At the r²SCAN level, orthorhombic TaNb5BiTe in Pmm2, #25 shows a cell volume per atom of 18.7 Å3/atom. At the r2SCANh level, triclinic Sc5AsS6 in P1, #1 shows a net spin moment of 0.00 μ_B/atom. According to r²SCAN, CoAlO3 in Pna21 has a net spin moment of 0.00 μ_B/atom. At the r2SCAN+rVV10 level, tetragonal CsGaSiSe4 in I-4, #82 shows a mass density of 4.22 g cm⁻³ and an energy of cohesion of 3.69 eV per atom.